scandium trialuminide (P4/mmm), Ge incorporated on the Al sublattice (GeAl) (site 1 of 2), 16.7% Ge-doped, under -1.5% (001) epitaxial strain
functional: SCAN
DOS near EF (about ±0.4 eV): 0.403 states/eV per atom